crystal, case, functional, remark, A_iso(¹³⁹La) [MHz], anisotropic ¹³⁹La hyperfine coupling constant b (A∥ = a + 2b) [MHz]
A-type La2O3, "Y substitutional on La, charge -1, spin 1/2, about Cs symmetry, nucleus: La with 7 O at 2.35 to 2.83 Å, 3.83 Å from the atom with the most spin, mean of 2 alike", DD-PBE0 on HSE06 geometries, "hardly checked against measurements for such a metal; the defect's images may have set the spin's place; the orbital term is left out, and may be large; the isotropic part lacks core polarization", -9.55, 4.03